Within DFT-PBEsol, an In substitutional on Ge (In(Ge)) (site 2 of 2) in Ge2Si3C3Sn2 (R3m, rhombohedral) (12.5% In-doped) is found to have an average DOS within approximately ±0.4 eV of the Fermi level of 0.122 states/eV per atom.
Within DFT-r2SCAN, a neutral Pd vacancy (V(Pd)) in PdPb2 (I4/mcm, tetragonal) (24-site supercell) is found to have an average DOS within approximately ±0.4 eV of the Fermi level of 0.452 states/eV per atom.
Within DFT-PBE, ordered Hf0.75Ti0.25N (I4/mmm, tetragonal) is found to have an average DOS within approximately ±0.4 eV of the Fermi level of 0.374 states/eV per atom.
Within DFT-PBE, a N substitutional on C (N(C)) (next to 1 Hf and 3 Mo) in Hf2MoSiC4 (P3m1, trigonal) (1 in every 16 substituted) is found to have an average DOS within approximately ±0.4 eV of the Fermi level of 0.298 states/eV per atom.
Within vdW-DF-cx, a W substitutional on Ti (W(Ti)) (next to 6 N) in Ti2CN (R-3m, rhombohedral) (25% W-doped) is found to have an average DOS within approximately ±0.4 eV of the Fermi level of 0.340 states/eV per atom.
tetragonal MoB was studied in DFT-r2SCAN, where its average DOS within approximately ±0.4 eV of the Fermi level equals 0.317 states/eV per atom.
Within DFT-PBE, a neutral C vacancy (V(C)) in Hf4CN3 (Pm-3m, cubic) (32-site supercell) is found to have an average DOS within approximately ±0.4 eV of the Fermi level of 0.320 states/eV per atom.
HfC (P63/mmc, hexagonal) was studied in DFT-PBE, where its average DOS within approximately ±0.4 eV of the Fermi level equals 0.098 states/eV per atom.
Within DFT-PBE, a neutral O vacancy (V(O)) (6-fold site) in HgBa2CuO4 (P4/mmm, tetragonal) (32-site supercell) is found to have an average DOS within approximately ±0.4 eV of the Fermi level of 0.137 states/eV per atom.
the WN (10-10) surface (P63mc, hexagonal) (10.1 Å thick film) was studied in DFT-PBE, where its average DOS within approximately ±0.4 eV of the Fermi level equals 0.619 states/eV per atom.
Within DFT (LDA), a Hf substitutional on Zr (Hf(Zr)) (site 3 of 3) in Zr5CN4 (R-3m, rhombohedral) (5% Hf-doped) is found to have an average DOS within approximately ±0.4 eV of the Fermi level of 0.287 states/eV per atom.
Within DFT-PBEsol, a neutral In-on-P antisite defect (In(P)) in rock salt InP (32-site supercell) is found to have an average DOS within approximately ±0.4 eV of the Fermi level of 0.383 states/eV per atom.